[ωB97X-D3(BJ)] gaseous Mo(CO)5(SMe2)⁺, doublet, cation of: pentacarbonyl(dimethyl sulfide)molybdenum: largest angle subtended at Mo by C and S = 180 deg